Computed values

formula & space group & system & method & remark & result \\
\hline
ordered In0.125Ga0.875Sb & F-43m & electrons as charge carriers & HSE06 + spin-orbit coupling & - & largest ratio of power factor to scattering time at room temperature with a thermopower of at least 100 μV/K in magnitude 0.67 ×10¹⁰ W/(m K² s) \\
KHSeO3 (potassium hydrogen selenite) & P-1 & - & DFT (r2SCAN) & - & electron polaron coupling constant α 5.12; conduction-band polaron binding energy 234 meV; Frohlich coupling strength for holes 8.03; averaged LO-phonon energy ELO 43 meV \\
KBiSe2 & R-3m & holes & HSE06 + spin-orbit coupling & - & (S²σ/τ)_max at room temperature 49 ×10¹⁰ W/(m K² s); (S²σ/τ)_max at T = 600 K 78 ×10¹⁰ W/(m K² s); (S²σ/τ)_max at T = 900 K 87 ×10¹⁰ W/(m K² s) \\
Bi2S3 (bismuth sulfide) & C2/m & - & r2SCAN + spin-orbit coupling & The undoped crystal's own electrons and holes change the coefficient by 10 μV/K or more up to 10¹⁹ per cm³ at 600 K and up to 10²⁰ at 900 K, and the second set's often at heavier doping and lower temperature too. Those values, of which some even have their sign reversed, hang on the gap, and on giving electrons and holes the same relaxation time. r2SCAN usually makes a gap too narrow. HSE06 gives these bands a gap of 0.62 eV & intrinsic carrier conc. (T = 300 K) 5.1e+15 per cm³; intrinsic carrier conc. (T = 600 K) 8e+17 per cm³; intrinsic carrier conc. (T = 900 K) 6.3e+18 per cm³ \\
YIr2Si2 & I4/mmm & - & PBEsol + spin-orbit coupling & - & room-temperature resistivity 19.0 uOhm cm \\
LiNbO3-type zinc metastannate & - & - & DFT (r2SCAN) & - & specific heat capacity at room temperature 0.424 J/(g K) \\
AgRhF4 & P2_1/c & electrons as charge carriers & HSE06 + spin-orbit coupling & - & thermoelectric power (TEP) at 600 K with doping of 1e+18 per cubic centimetre -725 μV/K; thermoelectric power (TEP) at 600 K with doping of 1e+19 per cubic centimetre -526 μV/K; thermoelectric power (TEP) at 600 K with doping of 1e+20 per cubic centimetre -328 μV/K; thermoelectric power (TEP) at 600 K with doping of 1e+21 per cubic centimetre -138 μV/K \\
CaAgSb & P6_3mc & - & r2SCAN+rVV10 & - & maximum phonon frequency 223 cm⁻¹; first moment of the normalized phonon density of states 121 cm⁻¹; Debye temperature θD from the average phonon frequency 231 K; largest gap in the phonon spectrum 0 cm⁻¹; zero-point energy correction 22.4 meV/atom; specific heat at constant volume at 298 K 0.268 J/(g K) \\